Calculated properties

With r2SCAN, we obtain for O migration by the interstitial mechanism in TaC [Fm-3m] (remark: not checked against measurements) an Em (3D diffusion, without ZPE) of 0.96 eV and a 3D migration energy barrier Em with zero-point correction of 0.92 eV. With r2SCAN, we obtain for a Ga atom (bonded to 4 O; 3.39 Å from the defect) at an O vacancy holding one H (charge -1; as H on metal; the missing O was bonded to 3 Ga; nearest metals Ga at 1.8 Å, Ga at 2.0 Å, Ga at 2.3 Å, In at 2.8 Å and Ga at 2.9 Å) in amorphous phase of In-Ga-Zn-O with 1:4:1 cation stoichiometry (remark: such values missed their lab check; a learned potential made the glass; metals trap two of the electrons, and in HSE06 such forms are almost never as stable as charge +1; includes a lasting rearrangement of the glass) a C_Q(⁷¹Ga) of -23.4 MHz and an asymmetry ηQ of the quadrupole coupling tensor of 0.83.